Calculated properties

Crystal & Symmetry & Functional & Length of lattice vector a [Å] & Length of lattice vector b [Å] & Unit-cell edge length c [Å] \\
\hline
Ta2Nb4As3P3 & C2 & DFT (r2SCAN) & 4.795 & 11.62 & 7.553 \\